Computed values

PET-OMAD-S (machine-learned potential) predicts that zirconium tungsten germanide (ZrWGe) in P-62m, hexagonal has a volume of 17.0 Å³ per atom.
GGA-PBEsol gives Sr2LuAsO6 in C2/m, monoclinic a bulk modulus of 159 GPa.
HSE gives Fe3Al in Fm-3m (+1% biaxial strain in the (001) plane) a net magnetic moment of 2.06 μB per atom. Measurements on unstrained Fe3Al (Fm-3m) find a saturation moment per atom of 1.3 μB.
r²SCAN gives In6BiSbTe4 in C2/m, monoclinic a volume of 29.8 Å³ per atom.
GGA-PBEsol predicts that Ti3Fe2Zn intermetallic in P4/mmm, tetragonal has a volume of 13.2 Å³ per atom.
r²SCAN gives RuCu3 in Pm-3m (remark: doubtful) a density of states within about 0.2 eV of the Fermi level of 0.825 states/eV per atom and a mean Fermi velocity of 2.971 10⁵ m/s.
HSE gives Al6P5As in P-4m2, tetragonal (-0.8% strain applied along the [001] axis) a computed band gap of 2.16 eV.
r²SCAN predicts that BeAg2SnTe4 in I-42m (+2.25% shear strain between [100] and [001]) has a lowest optical phonon at the zone centre (negative if imaginary) of 37.89 cm⁻¹.